{"compound": "BaAuZnGa2", "space_group": "I-4m2", "method": "r2SCAN", "number of 4s electrons per gallium atom in filled states": 1.5, "occupied Ga 4s band centre relative to EF [eV]": -6.15, "number of 4p electrons per gallium atom in filled states": 2.8, "occupied Ga 4p band centre relative to EF [eV]": -2.49}
{"compound": "Sc3Rh4Ge", "space_group": "P4/mmm", "method": "r2SCAN", "number of 3d electrons per scandium atom in filled states": 1.8, "occupied Sc 3d band centre relative to EF [eV]": -2.98, "number of 4d electrons per rhodium atom in filled states": 8.4, "occupied Rh 4d band centre relative to EF [eV]": -3.07, "number of 4s electrons per germanium atom in filled states": 1.4, "occupied Ge 4s band centre relative to EF [eV]": -9.81}
{"compound": "Y3Mg3RhCuAu", "space_group": "P-6", "method": "r2SCAN", "number of 5d electrons per gold atom in filled states": 9.6, "occupied Au 5d band centre relative to EF [eV]": -5.16}
{"compound": "K2Hg2Bi", "space_group": "Immm", "method": "r2SCAN+rVV10", "number of 6p electrons per bismuth atom in filled states": 4.4, "occupied Bi 6p band centre relative to EF [eV]": -1.85}
{"compound": "TbWO4Br", "space_group": "P-1", "method": "r2SCAN", "number of 5d electrons per terbium atom in filled states": 1.2, "occupied Tb 5d band centre relative to the VBM [eV]": -3.90, "number of 5d electrons per tungsten atom in filled states": 3.1, "occupied W 5d band centre relative to the VBM [eV]": -5.26, "number of 2p electrons per oxygen atom in filled states": 4.8, "occupied O 2p band centre relative to the VBM [eV]": -3.75}
{"compound": "Ag2In8Ga3", "space_group": "Cmmm", "method": "r2SCAN", "number of 4d electrons per silver atom in filled states": 9.7, "occupied Ag 4d band centre relative to EF [eV]": -5.55, "number of 5s electrons per indium atom in filled states": 1.2, "occupied In 5s band centre relative to EF [eV]": -4.95, "number of 5p electrons per indium atom in filled states": 1.8, "occupied In 5p band centre relative to EF [eV]": -3.53}
{"compound": "ordered Ge0.4375Si0.5625", "space_group": "Pm", "method": "r2SCAN", "number of 4s electrons per germanium atom in filled states": 1.3, "occupied Ge 4s band centre relative to the VBM [eV]": -9.36, "number of 4p electrons per germanium atom in filled states": 2.8, "occupied Ge 4p band centre relative to the VBM [eV]": -3.69, "number of 3p electrons per silicon atom in filled states": 2.7, "occupied Si 3p band centre relative to the VBM [eV]": -3.89}
{"compound": "La2Cu3Au", "space_group": "Fmmm", "method": "r2SCAN", "number of 5d electrons per gold atom in filled states": 9.6, "occupied Au 5d band centre relative to EF [eV]": -5.25}
{"compound": "Lu4Ru7Ge6", "space_group": "Im-3m", "method": "r2SCAN", "number of 5d electrons per lutetium atom in filled states": 2.2, "occupied Lu 5d band centre relative to EF [eV]": -2.96, "number of 4f electrons per lutetium atom in filled states": 14, "occupied Lu 4f band centre relative to EF [eV]": -4.24, "number of 4d electrons per ruthenium atom in filled states": 7.4, "occupied Ru 4d band centre relative to EF [eV]": -2.11}
{"compound": "CaZnBr4", "space_group": "Cmcm", "method": "r2SCAN+rVV10", "number of 3d electrons per zinc atom in filled states": 10, "occupied Zn 3d band centre relative to the VBM [eV]": -5.70, "number of 4p electrons per bromine atom in filled states": 5.7, "occupied Br 4p band centre relative to the VBM [eV]": -1.64}
{"compound": "TlPuSiS4", "space_group": "P-1", "method": "r2SCAN+rVV10", "number of 6s electrons per thallium atom in filled states": 1.9, "occupied Tl 6s band centre relative to the VBM [eV]": -4.54, "number of 6p electrons per thallium atom in filled states": 0.8, "number of 6d electrons per plutonium atom in filled states": 1.9, "number of 5f electrons per plutonium atom in filled states": 5.3, "occupied Pu 5f band centre relative to the VBM [eV]": -0.66}
{"compound": "Ti6RhSn2", "space_group": "P-62m", "method": "r2SCAN", "number of 5p electrons per tin atom in filled states": 3.2, "occupied Sn 5p band centre relative to EF [eV]": -3.08}
{"compound": "Cs3Ac(AsO4)2", "space_group": "P-3m1", "method": "r2SCAN", "number of 4s electrons per arsenic atom in filled states": 0.5, "occupied As 4s band centre relative to the VBM [eV]": -7.51, "number of 4p electrons per arsenic atom in filled states": 1.2, "occupied As 4p band centre relative to the VBM [eV]": -3.90, "number of 2p electrons per oxygen atom in filled states": 4.9, "occupied O 2p band centre relative to the VBM [eV]": -1.65}
{"compound": "SrPt3Al2", "space_group": "P6/mmm", "method": "r2SCAN", "number of 5d electrons per platinum atom in filled states": 9.1, "occupied Pt 5d band centre relative to EF [eV]": -3.80, "number of 3p electrons per aluminum atom in filled states": 2.3, "occupied Al 3p band centre relative to EF [eV]": -3.91}
{"compound": "C20H14Br2O2", "space_group": "P-1", "method": "r2SCAN+rVV10", "number of 4p electrons per bromine atom in filled states": 5.0, "occupied Br 4p band centre relative to the VBM [eV]": -2.58}
{"compound": "CsAlF4·2H2O", "space_group": "C2/c", "method": "r2SCAN", "number of 1s electrons per hydrogen atom in filled states": 0.4, "occupied H 1s band centre relative to the VBM [eV]": -6.09, "number of 2p electrons per fluorine atom in filled states": 5.7, "occupied F 2p band centre relative to the VBM [eV]": -1.52}
{"compound": "Fe2Co3Ga", "space_group": "P-3m1", "method": "r2SCAN", "number of 4p electrons per gallium atom in filled states": 2.8, "occupied Ga 4p band centre relative to EF [eV]": -4.03}
{"compound": "Ca3Ga4Al7", "space_group": "C2/m", "method": "r2SCAN", "number of 4s electrons per gallium atom in filled states": 1.1, "occupied Ga 4s band centre relative to EF [eV]": -6.87, "number of 4p electrons per gallium atom in filled states": 2.6, "occupied Ga 4p band centre relative to EF [eV]": -3.20, "number of 3p electrons per aluminum atom in filled states": 2.2, "occupied Al 3p band centre relative to EF [eV]": -3.68}
{"compound": "Pb3RuO7", "space_group": "Cmmm", "method": "r2SCAN", "number of 6s electrons per lead atom in filled states": 1.4, "occupied Pb 6s band centre relative to EF [eV]": -7.28, "number of 6p electrons per lead atom in filled states": 0.9, "occupied Pb 6p band centre relative to EF [eV]": -4.60, "number of 4d electrons per ruthenium atom in filled states": 5.7, "occupied Ru 4d band centre relative to EF [eV]": -4.47}
{"compound": "CsK2In3Cl6", "space_group": "C2/m", "method": "r2SCAN+rVV10", "number of 5p electrons per cesium atom in filled states": 5.9, "occupied Cs 5p band centre relative to the VBM [eV]": -7.83, "number of 3p electrons per potassium atom in filled states": 6.0, "occupied K 3p band centre relative to the VBM [eV]": -12.96, "number of 5s electrons per indium atom in filled states": 1.9, "occupied In 5s band centre relative to the VBM [eV]": -2.44}
{"compound": "ZrS2", "space_group": "I4/m", "method": "r2SCAN+rVV10", "number of 4d electrons per zirconium atom in filled states": 2.6, "number of 3p electrons per sulfur atom in filled states": 4.6, "occupied S 3p band centre relative to the VBM [eV]": -2.18}
{"compound": "Au2InAlSe4", "space_group": "I-4", "method": "r2SCAN+rVV10", "number of 5d electrons per gold atom in filled states": 9.7, "occupied Au 5d band centre relative to EF [eV]": -3.23, "number of 5s electrons per indium atom in filled states": 1.0, "occupied In 5s band centre relative to EF [eV]": -6.60, "number of 5p electrons per indium atom in filled states": 1.5, "number of 3p electrons per aluminum atom in filled states": 1.6}
{"compound": "BaEr2ZnO5", "space_group": "Pnma", "method": "r2SCAN", "number of 2p electrons per oxygen atom in filled states": 5.1, "occupied O 2p band centre relative to the VBM [eV]": -2.16}
{"compound": "CsNaPtBi2", "space_group": "Cmcm", "method": "r2SCAN+rVV10", "number of 6p electrons per bismuth atom in filled states": 3.7, "occupied Bi 6p band centre relative to the VBM [eV]": -2.19}
{"compound": "KPdPS4", "space_group": "I4/mcm", "method": "r2SCAN+rVV10", "number of 3p electrons per potassium atom in filled states": 6.0, "occupied K 3p band centre relative to the VBM [eV]": -12.96, "number of 4d electrons per palladium atom in filled states": 8.9, "occupied Pd 4d band centre relative to the VBM [eV]": -2.07, "number of 3p electrons per phosphorus atom in filled states": 2.8, "number of 3p electrons per sulfur atom in filled states": 4.6}
{"compound": "Ca3CuNi2(PO4)4", "space_group": "C2/c", "method": "r2SCAN+U", "number of 2p electrons per oxygen atom in filled states": 5.1, "occupied O 2p band centre relative to the VBM [eV]": -3.00}
{"compound": "Y4PSeS2", "space_group": "P2/m", "method": "r2SCAN", "number of 4d electrons per yttrium atom in filled states": 2.1, "number of 3p electrons per phosphorus atom in filled states": 3.9, "occupied P 3p band centre relative to EF [eV]": -3.57, "number of 4p electrons per selenium atom in filled states": 4.6, "occupied Se 4p band centre relative to EF [eV]": -5.04, "number of 3p electrons per sulfur atom in filled states": 4.7}
{"compound": "FeNi4Cu", "space_group": "Pmmm", "method": "r2SCAN", "number of 3d electrons per iron atom in filled states": 6.6, "occupied Fe 3d band centre relative to EF [eV]": -3.32, "number of 3d electrons per nickel atom in filled states": 8.8, "occupied Ni 3d band centre relative to EF [eV]": -2.12, "number of 3d electrons per copper atom in filled states": 9.7, "occupied Cu 3d band centre relative to EF [eV]": -3.18}
{"compound": "RbKPdH2", "space_group": "I4mm", "method": "r2SCAN", "number of 4p electrons per rubidium atom in filled states": 6.0, "occupied Rb 4p band centre relative to the VBM [eV]": -11.74, "number of 3p electrons per potassium atom in filled states": 6.0, "occupied K 3p band centre relative to the VBM [eV]": -14.66, "number of 4d electrons per palladium atom in filled states": 9.6, "occupied Pd 4d band centre relative to the VBM [eV]": -1.24}
{"compound": "K2PbVCl6", "space_group": "P-1", "method": "r2SCAN+U+rVV10", "number of 3p electrons per potassium atom in filled states": 6.0, "occupied K 3p band centre relative to the VBM [eV]": -13.49, "number of 6s electrons per lead atom in filled states": 2.0, "occupied Pb 6s band centre relative to the VBM [eV]": -7.34, "number of 6p electrons per lead atom in filled states": 1.3, "number of 3d electrons per vanadium atom in filled states": 3.6}
{"compound": "KNaCeF6", "space_group": "P-3", "method": "r2SCAN", "number of 2p electrons per fluorine atom in filled states": 5.5, "occupied F 2p band centre relative to the VBM [eV]": -1.06}
{"compound": "BaTe2", "space_group": "Pnma", "method": "r2SCAN+rVV10", "number of 5p electrons per barium atom in filled states": 6.0, "occupied Ba 5p band centre relative to the VBM [eV]": -13.06, "number of 5s electrons per tellurium atom in filled states": 1.9, "occupied Te 5s band centre relative to the VBM [eV]": -10.45, "number of 5p electrons per tellurium atom in filled states": 4.7, "occupied Te 5p band centre relative to the VBM [eV]": -2.04}